{"formula": "diamond cubic silicon", "sg": "Fd3̄m", "case": "Bi–vacancy complex (BiSi–VSi), charge -1, spin 1, about C3v symmetry, nucleus: Si with 3 Si at 2.34 to 2.36 Å, with the most spin, mean of 3 alike", "xc": "r2SCAN on HSE06 geometries", "site spin magnetisation (Voronoi-cell integration) [electrons]": 0.341}
{"formula": "HZO (HfZrO₄)", "sg": "Pc", "case": "Al–N complex (AlHf–NO), polar orthorhombic phase, Hf and Zr in alternate (001) planes, charge +3, spin 1/2, on the O site with 2 Hf and 1 Zr at a mean 2.11 Å, about C1 symmetry, nucleus: Hf with 7 O at 2.08 to 2.28 Å, 3.03 Å from the atom with the most spin", "xc": "HSE", "site spin magnetisation (Voronoi-cell integration) [electrons]": 0.002}
{"formula": "4H-SiC", "sg": "P63mc", "case": "Sc on Si's site next to Ti on Si's site, 4H polytype, charge 0, spin 1/2, on the quasi-cubic site of Si and the quasi-cubic site of Si, about C1 symmetry, nucleus: Si with 4 C at 1.86 to 1.88 Å, 1.86 Å from the atom with the most spin, mean of 2 alike", "xc": "DD-PBE0 on HSE06 geometries", "site spin magnetisation (Voronoi-cell integration) [electrons]": 0.004}
{"formula": "monoclinic hafnium oxide", "sg": "P2₁/c", "case": "W–H complex (W_Hf–Hᵢ), charge 0, spin 1/2, about C1 symmetry, nucleus: Hf with 7 O at 2.06 to 2.25 Å, 3.5 Å from the atom with the most spin", "xc": "PBEsol on HSE06 geometries", "site spin magnetisation (Voronoi-cell integration) [electrons]": 0.005}
{"formula": "A-type lanthanum oxide", "case": "Hf–vacancy complex (HfLa–VO), charge 0, spin 1/2, on the O site with 4 La at a mean 2.39 Å, about Cs symmetry, nucleus: La with 7 O at 2.37 to 2.78 Å, 3.86 Å from the atom with the most spin", "xc": "DD-PBE0 on HSE06 geometries", "remark": "this charge is never the stable one", "site spin magnetisation (Voronoi-cell integration) [electrons]": 0.040}
{"formula": "monoclinic ZrO2", "sg": "P21/c", "case": "Tc on Zr's site, charge -1, spin 1, about C1 symmetry, nucleus: Zr with 7 O at 2.05 to 2.27 Å, 3.18 Å from the atom with the most spin", "xc": "PBEsol on HSE06 geometries", "site spin magnetisation (Voronoi-cell integration) [electrons]": 0.004}
{"formula": "α-alumina", "case": "Si–Si complex (SiAl–SiAl), charge -1, spin 1/2, about C3 symmetry, nucleus: Si with 3 O at 1.79 Å and 1 Si at 2.15 Å, part of the defect and with the most spin", "xc": "PBEsol on HSE06 geometries", "remark": "this charge is never the stable one", "site spin magnetisation (Voronoi-cell integration) [electrons]": 0.478}
{"formula": "wurtzite aluminum nitride", "sg": "P6₃mc", "case": "Li–S complex (LiAl–SN), charge +1, spin 1, about Cs symmetry, nucleus: S with 3 Al at 2.22 to 2.25 Å and 1 Li at 2.27 Å, part of the defect, 3.03 Å from the atom with the most spin", "xc": "HSE", "site spin magnetisation (Voronoi-cell integration) [electrons]": 0.114, "s-projected spin magnetization within the atom's PAW sphere [electrons]": 0.012, "net p-electron spin within the atom's projector augmented-wave sphere [electrons]": 0.078, "N_d↑ − N_d↓ in the atom's PAW sphere [electrons]": 0.001}